First-principles data

compound	symmetry	case	method	remark	result
short-circuited Cu(110)/Hf₀.₅Zr₀.₅O₂(001)/Cu(110) capacitor with a polar Pca2_1 film	-	8 cation planes in the ordered alloy film, lattice mismatch taken up by straining the fcc copper, sharp-interface monodomain model, polarization relative to the cubic fluorite parent	LDA on r2SCAN+rVV10 geometries	not checked against measurements	out-of-plane electric field in the film (negative if it opposes the polarization) 0.5 MV/cm
short-circuited W(110)/Hf₀.₅Zr₀.₅O₂(001)/W(110) capacitor with a polar Pca2_1 film	-	8 cation planes thick, ordered alloy, bcc W strained to fit the film, abrupt single-domain model, polarization counted from cubic fluorite, with 1/2 O removed for each outermost cation at its top interface, polarized away from the top interface	r2SCAN+rVV10	not checked against measurements	out-of-plane zero-field polarization of the structure in the film's middle (counted from cubic fluorite) 58.8 μC/cm²; electric displacement field in the film's middle 59.6 μC/cm²; out-of-plane strain in the film's middle (relative to the bulk at the same in-plane lattice) -0.2 %; mean out-of-plane polar cation-anion offset in the bulk 0.29 Å
electron-impact ion-pair formation from gas-phase Cu(C₂H₄) giving C₂H₄⁺ + Cu⁻	-	-	ωB97M-V//ωB97X-D3(BJ)	not checked against measurements	thermochemical threshold energy at 0 K 9.36 eV
bimolecular surface reaction of MoF₆ and SiH₃ adsorbates to MoF₅ and SiH₃F adsorbates on the (110) face of molybdenum	-	-	harmonic transition-state theory on optB88-vdW//rev-vdW-DF2	the same calculation in rev-vdW-DF2 missed its lab check on barriers; an adsorbed state has a lower form, perhaps behind a barrier; only an estimate, as no saddle converged	log10 of the forward rate constant in s⁻¹ (200 °C, per site at unit coverages) -0.4; log10 of the forward rate constant in s⁻¹ (300 °C, per site at unit coverages) 1.8; log10 of the forward rate constant in s⁻¹ (400 °C, per site at unit coverages) 3.4
H/Si(110) surface, H-covered everywhere but the reaction site	-	reaction SiCl4(g) → SiCl3* + Cl* (dissociative adsorption) at two bonded surface atoms (bare Si and bare Si), 1.25 nm² surface cell	transition-state theory on r2SCAN+rVV10	this method missed its lab check on barriers	log10 of the rate of crossing the barrier in s⁻¹ (from the gas at 1 Torr, per free site, 400 °C) 0.5; log10 of the rate of crossing the barrier in s⁻¹ (from the gas at 1 Torr, per free site, 600 °C) 0.8; log10 of the rate of crossing the barrier in s⁻¹ (from the gas at 1 Torr, per free site, 800 °C) 1.0; log10 of the rate of crossing the barrier in s⁻¹ (from the gas at 1 Torr, per free site, 1000 °C) 1.1; log10 of the rate constant of crossing the barrier in s⁻¹ (from the adsorbed state, 400 °C) 9.0; log10 of the rate constant of crossing the barrier in s⁻¹ (from the adsorbed state, 600 °C) 9.6
the Σ7 (0001) twist grain boundary in hcp Re	-	-	DFT (r2SCAN)	this method missed its lab check	grain boundary energy 0.88 J/m²; excess volume per area 0.06 Å
IGZO (InGaZnO₄)	P2/m, #10	Sn_Ga-N_O pair, Ga and Zn ordered in rows, charge +1, spin 1/2, on the O site with 2 Ga and 2 Zn at a mean 2.03 Å, about C1 symmetry, nucleus: O with 1 Zn at 1.99 Å and 3 In at 2.16 to 2.17 Å, 2.89 Å from the atom with the most spin	hybrid DFT (HSE06)	-	net p spin on the atom (in its PAW sphere) 0.026 electrons
substitutional Ag at the Ni site 3.8 Å below the Si-terminated NiSi₂(111) surface	-	-	rev-vdW-DF2	this method missed its lab check on pure metals; metastable, as a structure with a displaced host atom lies lower	substitution energy (Ag taken from solid Ag, Ni returned to ferromagnetic solid Ni) 3.30 eV
Si₂H₆* + Cl* -> SiH₃SiH₂* + HCl* step on the Si-terminated tetragonal MoSi₂(112) slab	-	-	harmonic transition-state theory on rev-vdW-DF2	this method missed its lab check on barriers	log10 of the forward rate constant in s⁻¹ (200 °C, per site at unit coverages) -2.0; log10 of the forward rate constant in s⁻¹ (300 °C, per site at unit coverages) 0.5; log10 of the forward rate constant in s⁻¹ (400 °C, per site at unit coverages) 2.2; log10 of the backward rate constant in s⁻¹ (300 °C, per site at unit coverages) 5.2
hydrogenated amorphous silicon carbonitride (SiCN:H) with 39% H (modelled as Si36N22C28H54)	-	reaction Si-C + CH3OH → Si-OCH3 + H-C of one molecule with one Si-C bond, at one 1.89 Å bond picked for a low product, with the attacked Si bonded to 1 H, 1 N and 2 C, and the leaving C to 1 H and 3 Si at angles of 90°, 110° and 146° to the bond	r2SCAN+rVV10	this method missed its lab check on reaction energies; the glass is a bond-switching model	free energy of reaction (each gas at 1 bar, 25 °C) -1.65 eV; free energy of reaction (each gas at 1 bar, 400 °C) -0.97 eV; free energy of reaction (each gas at 1 bar, 900 °C) -0.12 eV
pentatitanium trisilicide (Ti₅Si₃)	P6₃/mcm, #193	Au_Ti defect, most favorable crystallographically distinct site	optB86b-vdW on r2SCAN geometries	not checked against measurements	solution energy (against bulk Au and bulk Ti) 1.23 eV
pristine (110) facet of InP	-	reaction H2O(g) → OH* + H* (dissociative adsorption; OH goes to the In atom and H to the P atom) at two top atoms that surface each other across a trough (bare In and bare P), 1.47 nm² supercell	r2SCAN+rVV10	-	O-In distance at the transition state (a bond that the reaction forms) 2.15 Å; H-P distance at the transition state (a bond that the reaction forms) 1.54 Å; O-H distance at the transition state (a bond that the reaction breaks) 1.56 Å; lower bound on the transition state's imaginary frequency 460 cm-1
the reaction cyclo[CH(SiI3)CHCHCHCH]* → (Cp)* + SiI3* on Si-terminated C49-TiSi2(021) (axes a < c < b)	-	-	rev-vdW-DF2	this method missed its lab check	activation barrier from the adsorbed reactant 0.95 eV; energy of the transition state relative to the gas-phase reactant -0.41 eV
gaseous Se(NH2)(OiPr)	-	name: amido(isopropoxo)selenium	r2SCAN-D4//ωB97X-D3(BJ)	not checked against measurements; the ion is at best metastable	adiabatic ionization energy 7.74 eV
monoclinic zirconium oxide	P2₁/c, #14	Hᵢ defect, charge 0, spin 1/2, about C1 symmetry, nucleus: Zr with 7 O at 2.08 to 2.26 Å, 3.24 Å from the atom with the most spin	DD-PBE0 on HSE06 geometries	not checked against measurements; this charge is never the stable one	quadrupole coupling eQVzz/h of ⁹¹Zr -14.4 MHz
P63mc phase of ZnO incorporating 1.2×10²¹ Hf atoms per cm³ in place of 2.78% of its Zn atoms	-	periodic charge-neutral doping, pristine r2SCAN lattice constants, SOC not included	DFT (r2SCAN)	not checked against measurements	Fermi level above the conduction band edge (undoped host with as many electrons in rigid bands) 1.677 eV; density of states at the Fermi level (undoped host with as many electrons in rigid bands) 3.1e+21 per eV per cm³
amorphous In-Ga-Zn oxide (In:Ga:Zn = 1:3:2)	-	Ga atom (bonded to 4 O; 3.93 Å from the defect) at an O vacancy holding one H (charge +1; as H on metal; the missing O was bonded to 2 Ga and 1 Zn; nearest metals Ga at 1.7 Å, Zn at 1.9 Å, Ga at 2.1 Å, Ga at 2.9 Å and In at 3.5 Å)	HSE06 on r2SCAN geometries	such values missed their lab check; a learned potential made the glass	quadrupole coupling C_Q of ⁷¹Ga -17.8 MHz
gaseous CF3NO	-	name: trifluoronitrosomethane	PBE0-D3(BJ)//ωB97X-D3(BJ)	not checked against measurements	vertical electron affinity 0.99 eV; anion vertical detachment energy 2.78 eV
gas-phase reaction AlMeCl2(NH2Me) → AlMeCl2 + MeNH2	-	-	a collision-limit estimate on CCSD(T)//PBE0-D3(BJ)	not checked against measurements	log10 of an upper bound on the high-pressure rate constant in s⁻¹ (200 °C) 1.7; log10 of an upper bound on the high-pressure rate constant in s⁻¹ (300 °C) 4.5; log10 of an upper bound on the high-pressure rate constant in s⁻¹ (400 °C) 6.5
amorphous SiO2 with 4.1 OH per nm²	-	reaction O-H* + (O)2WF4* → (O)3WF3* + HF (later ligand exchange; following O-H* + WF6 → O-WF5* + HF and then O-H* + O-WF5* → (O)2WF4* + HF; the grafted W is bonded to two O of the surface), 1.45 nm² cell	r2SCAN+rVV10	this method missed its lab check on barriers; a higher saddle may lie on the way; may be largely strain; one patch of a glass that a learned potential made	activation barrier 1.98 eV; reverse barrier (from the adsorbed products) 0.07 eV
gas-phase reaction SnEt4 → SnEt3 + Et	-	-	a collision-limit estimate on r2SCAN-D4//PBE0-D3(BJ)	not checked against measurements	log10 of an upper bound on the high-pressure rate constant in s⁻¹ (200 °C) -6.0; log10 of an upper bound on the high-pressure rate constant in s⁻¹ (300 °C) -1.4; log10 of an upper bound on the high-pressure rate constant in s⁻¹ (400 °C) 1.8
non-crystalline In₂O₃	-	O atom (bonded to 4 In at 2.15 to 2.60 Å), pristine structure from quench run 1	r2SCAN with semicore states	such values missed their lab check; a learned potential made the glass	quadrupole coupling C_Q of ¹⁷O 3.40 MHz
bare Mo(110) vs. amorphous Si₃N₄ (4.3 nm⁻² NH₂, 4.3 nm⁻² NH)	-	initial uptake of MoCl5 after the inhibitor pyridine (100 Pa; a full layer wherever it stays), precursor pressure at the surface 10 Pa	transition-state theory on optB88-vdW//r2SCAN+rVV10 (no better than guessing on published processes)	r2SCAN+rVV10 missed its lab check on sticking probabilities; first steps on ideal surfaces, not a film's selectivity; one patch of a glass that a learned potential made; the limits are for a further step that takes 1 s or no time; the slab has a lower form; this approach missed its lab check on selectivity; uptake on Mo(110) may be too high; uptake on Si3N4 may be too high	lower limit of log10 of the uptake rate on Mo(110) over that on Si3N4 (400 °C) -6.6; lower limit of log10 of the uptake rate on Mo(110) over that on Si3N4 (550 °C) -8.3; upper limit of log10 of the uptake rate on Mo(110) over that on Si3N4 (400 °C) 0.0; upper limit of log10 of the uptake rate on Mo(110) over that on Si3N4 (550 °C) 0.4
pristine Ag(111)	-	ordered monolayer of the carboxylic acid C9H18O2 (R-COOH → RCOO* + ½ H2, R = octyl), surface density 4.63 molecules per nm², 1 in each cell	optB88-vdW on rev-vdW-DF2 geometries	this kind of calculation missed its lab check; such changes were mostly too negative; noisy by about 0.05 eV	change in work function on coating -0.48 eV
w-AlN:Lu with Lu at 8.33% of cation sites	-	zero pressure, single Al₄₄Lu₄N₄₈ SQS realization, uniform (no nucleation or domain walls) switching through the layered hexagonal structure	r2SCAN+rVV10	this method missed its lab check; real films switch at far lower fields	intrinsic coercive field from the path's steepest slope (forward) 27.8 MV/cm; intrinsic coercive field from the path's steepest slope (backward) 27.8 MV/cm
fragmentation pathway [SiF₂ClI]⁺ → SiF₂Cl + [I]⁺ (gas phase)	-	-	ωB97M-V//ωB97X-D3(BJ)	not checked against measurements	dissociation energy at 0 K 3.57 eV
amorphous Si₄₆N₃₂C₂₆H₂₈ (SiCN:H, [H] = 21 at.%)	-	reaction Si-C + H2O → Si-OH + H-C of one molecule with one Si-C bond, at one 1.91 Å bond picked for a low product, with the attacked Si bonded to 2 N and 2 C, and the leaving C to 1 H and 3 Si at angles of 84°, 114° and 122° to the bond, at the transition state	r2SCAN+rVV10	the glass is a bond-switching model	Bader charge of the attacked Si 2.99 e; Bader charge of the leaving C -1.95 e; Bader charge of the molecule's O -1.40 e; Bader charge of the transferred H 0.58 e
gas-phase reaction TaCl4(OH) → TaCl4 + OH	-	-	ωB97M(2)//PBE0-D3(BJ)	not checked against measurements	bond dissociation enthalpy at 298 K 424.2 kJ/mol
AlN in the NaCl (B1) structure containing 8.33% boron on the metal sites	-	0 GPa, Al₄₄B₄N₄₈ quasirandom supercell, single configuration	HSE06 on r2SCAN+rVV10 geometries	not checked against measurements	highest filled level relative to the wurtzite phase's (aligned at the anions) 0.83 eV; lowest empty level relative to the wurtzite phase's (aligned at the anions) -0.16 eV
excess Al atom in non-crystalline La₂Si₂O₇	-	averaged over the lowest-energy site in each cell	DD-PBE0 on r2SCAN geometries	not checked against measurements; a learned potential made the glass	transition level above valence band (+3/+1) 5.09 eV
wurtzite AlN(0001) thin-film capacitor with its top and bottom Pt(111) electrodes shorted together	-	8 cation layers thick, fcc Pt strained to match the film, abrupt interfaces, single domain	TASK on r2SCAN+rVV10 geometries	the same calculation in r2SCAN+rVV10 missed its lab check; an electrode reconstructed; includes any change in the interface's bonding	change in the electron barrier on polarization switching (pointing away from the electrode minus toward it) 0.00 eV
tungsten carbide (WC)	P6̄m2, #187	vacancy-mediated lithium diffusion, W-substitutional, in a pair with V_W, rich limits at Δμ_i = 0 or zero vacancy formation energy, whichever is reached first, without other compounds	PBEsol on r2SCAN geometries	the same calculation in r2SCAN missed its lab check; diffusion in real samples may be far faster	activation energy of diffusion with equilibrium vacancies (W-rich) 9.30 eV; activation energy of diffusion with equilibrium vacancies (C-rich) 8.81 eV